First-principles data

Calculations on Zn on Si's site next to interstitial F in diamond cubic Si [Fd-3m] (charge +1, spin 1, about Cs symmetry, nucleus: Si with 4 Si at 2.34 to 2.36 Å, 5.76 Å from the atom with the most spin) with r2SCAN on HSE06 geometries (remark: the ground state is unsure; not fully relaxed; sensitive to the k-mesh) yield an atomic spin population (Voronoi partitioning) of 0.013 electrons.